DFT results

With r2SCAN+rVV10, we obtain for the (10-13) surface of La2Fe2I (space group P63/mmc) (ending in I over LaFe) a moment within spheres of topmost atoms (Fe) of 2.71 μB.
Calculations on the (100) surface of VCoP (space group Pnma) (ending in V over Co) with r2SCAN yield a moment within spheres of topmost atoms (V) of 1.87 μB.